First-principles data

ωB97M-V/SMD//B3LYP-D4 run on Zr–N bond scission in ZrF₃-NH₂ (oxidized Zr nitride surface cluster) by aqueous HF in the presence of H₃O⁺, explicit solvation by 3 extra waters, 1 molar etchant in preassociated form, bond from metal to entering group formed first (remark: this method missed its lab check; the change with temperature is unreliable; the metal has fewer neighbors than in many solids, so may react far more easily than its film; the metal may hold too few waters; ωB97M-V's barriers on metals are below measured ones) finished: Gibbs energy barrier at 80 °C (largest rise from the reactants or any minimum reached first) = 52.4 kJ/mol, log10 of the Eyring rate per bond in s⁻¹ (80 °C, 1 mol/L of preassociated etchant) = 5.1
LAK on r²SCAN geometries run on low-density non-crystalline InGaZnO₄ (mass density 4.75 g/cm³), O atom (bonded to 1 In, 1 Ga and 1 Zn; 3.39 Å from the defect) at an O vacancy with one H 4.1 Å away (charge +1; as H on metal; the missing O was bonded to 2 Ga and 1 Zn; the metals nearest to the vacant site are Zn at 2.0 Å, Ga at 2.5 Å, Ga at 3.3 Å, In at 3.6 Å and In at 3.7 Å) (remark: such values missed their lab check; a learned potential made the glass; includes a lasting rearrangement of the glass) finished: quadrupole coupling C_Q of ¹⁷O = 5.21 MHz
PBE0-D3(BJ)/SMD//B3LYP-D4 run on OH⁻-induced splitting of SiF₃-N(CH₃)₂ (SiCN model cluster) at its Si–N bond under aqueous conditions, 1 M etchant, 3 more waters treated explicitly, associative channel (remark: this method missed its lab check; ωB97M-V's Si-N barriers are far below those from measured etch rates) finished: Gibbs energy barrier at 25 °C (largest rise from the reactants or any minimum reached first) = 48.5 kJ/mol, log10 of the Eyring rate per bond in s⁻¹ (25 °C, 1 mol/L of etchant) = 4.3
r²SCAN-D4//ωB97X-D3(BJ) run on gas-phase dissociative electron attachment e⁻ + Pt(MeCp)HMe2 → Pt(MeCp)Me2⁻ + H (remark: not checked against measurements) finished: thermochemical threshold energy at 0 K = 1.32 eV
r2SCAN meta-GGA run on HfB2 (space group P6/mmm), Ca migration by the vacancy mechanism, on Hf's site, paired with a vacancy of Hf (remark: not checked against measurements; activation energies built on it missed their lab check) finished: migration barrier (within the (001) plane) = 6.26 eV, upper bound on the migration barrier (in all three dimensions) = 8.94 eV, top of the highest hop in which the guest moves (above the lowest guest-vacancy pair) = 3.97 eV
HSE06 on r²SCAN geometries run on amorphous oxide with a metal composition of In:Ga:Zn = 1:3:2, O atom (bonded to 3 Ga at 1.85 to 1.89 Å), non-defective cell, melt-quench realization 8 (remark: such values missed their lab check; a learned potential made the glass) finished: quadrupole coupling C_Q of ¹⁷O = 6.25 MHz
rev-vdW-DF2 run on HfS₂ layer stacked antiparallel on GaS and sliding from the AbbA BaC to the AbbA CbA configuration, stacking notation starts at the bottom, capitals mark anions, common in-plane lattice imposed on the layers (remark: not checked against measurements) finished: peak interlayer shear stress (out of AbbA CbA stacking) = 411 MPa
LAK on r²SCAN geometries run on amorphous In-Ga-Zn oxide (In:Ga:Zn = 1:3:6), Zn atom (neighbours O at 1.92, 1.95, 2.15 and 2.37 Å; nearest metal In at 2.81 Å; 1.94 Å from the defect) at an O vacancy with one H 2.8 Å away (charge 0; as H on metal; the missing O was bonded to 2 In, 1 Ga and 1 Zn; the metals nearest to the vacant site are In at 1.2 Å, Zn at 1.9 Å, Ga at 2.5 Å, In at 3.2 Å and Zn at 3.4 Å) (remark: not checked against measurements; a learned potential made the glass; it may ionize in a larger cell; the isotropic part lacks core polarization; this form is never the stable one in HSE06) finished: isotropic ⁶⁷Zn hyperfine coupling = 125 MHz, principal ⁶⁷Zn hyperfine value (smallest in size) = 117 MHz, principal ⁶⁷Zn hyperfine value (middle in size) = 121 MHz, principal ⁶⁷Zn hyperfine value (largest in size) = 137 MHz
r²SCAN+rVV10//rev-vdW-DF2 run on Ni(CH2CHCH2)Cp adsorbed on Al/Ni-terminated NiAl(110) precovered with 22.4 Ni per nm², 0.94 nm² cell (remark: the same calculation in rev-vdW-DF2 missed its lab check on clean surfaces; it binds differently on the clean surface) finished: change in adsorption energy from the clean surface (positive if weaker) = -2.60 eV
GGA-PBEsol run on β-Si₃N₄(0001) functionalized with NH₂ at 6.0/nm² and NH at 6.0/nm², band of the C-H stretch of CH bonded to two C and Ru (the lower in wavenumber of 2 such; 2 modes per cell) at the reacting site after the step Ru(chd)(CO)3 → Ru(chd)(CO)2* + CO (chd = 1,3-cyclohexadiene), computational cell 1.5 nm² in area (remark: the product may have lower forms) finished: mean length of the stretching bonds = 1.098 Å
r2SCAN meta-GGA run on Al8Mo3 (space group C2/m), interstitial N next to a vacancy of Al, vacancy on the 4i Al site whose nearest neighbor is Al at 2.68 Å, cell with β = 101° (remark: not checked against measurements) finished: formation energy relative to that of N's most stable site (extreme Al-rich limit, where a native defect costs no energy) = 2.39 eV, formation energy relative to that of N's most stable site (extreme Mo-rich limit, where a native defect costs no energy) = 1.05 eV, formation energy relative to that of N's most stable site (chemical potentials midway between their two extremes) = 1.57 eV
GGA-PBEsol run on polar Pca2₁ HfO₂ containing Nd on 6.25% of cation sites together with compensating O-site vacancies on 1.56% of O sites, (001)-oriented film, ε = 0% (biaxial), one Hf₃₀Nd₂O₆₃ special quasirandom structure, monodomain, x1 along the long cell axis, x3 along P referenced to fluorite (remark: not checked against measurements) finished: piezoelectric constant d33,f of a clamped film (along its normal) = -3.93 pm/V
transition-state theory on ωB97M-V//r²SCAN+rVV10 run on otherwise bare InP(110), reaction Ga(C2H5)2* → GaC2H5* + H* + C2H4(g) (β-hydride elimination; the group's β H atom goes to a surface In atom that is bonded to its site) at two bonded surface atoms (In-H and P-Ga(C2H5)2), slab model with a 1.47 nm² lateral cell (remark: not checked against measurements; the products lie above the transition state; this method's largest rise lies between other states) finished: log10 of the rate constant of crossing the barrier in s⁻¹ (from the start of the path, 400 °C) = -0.3, log10 of the rate constant of crossing the barrier in s⁻¹ (from the start of the path, 550 °C) = 2.2, log10 of the rate constant of crossing the barrier in s⁻¹ (from the start of the path, 700 °C) = 3.9
GGA-PBEsol run on GaN (wurtzite), Zn content 12.5% and W content 4.17% of cation sites, zero stress, single Ga₄₀Zn₆W₂N₄₈ SQS, lowest-energy unconstrained switching path found, 48 f.u. reversed (remark: not checked against measurements) finished: switching barrier = 98.3 meV per formula unit
binary-encounter-Bethe (BEB) theory on G0W0 levels//ωB97X-D3(BJ) run on gaseous BiMe, name: methylbismuth (remark: not checked against measurements) finished: electron-impact ionization rate coefficient (Maxwellian electrons, kT = 2 eV) = 9.3e-16 m³/s, electron-impact ionization rate coefficient (Maxwellian electrons, kT = 3 eV) = 5e-15 m³/s, electron-impact ionization rate coefficient (Maxwellian electrons, kT = 5 eV) = 2.3e-14 m³/s, electron-impact ionization rate coefficient (Maxwellian electrons, kT = 10 eV) = 8.6e-14 m³/s
HSE06 on r²SCAN+rVV10 geometries run on an NbOI2-type monolayer of NbOI2, at -2% strain along the halogen-bridged axis with the other axis held, relaxed from a polar start (remark: not checked against measurements) finished: valence band maximum relative to the vacuum above (at Γ) = -5.922 eV, conduction band minimum relative to the vacuum above (at Y) = -4.156 eV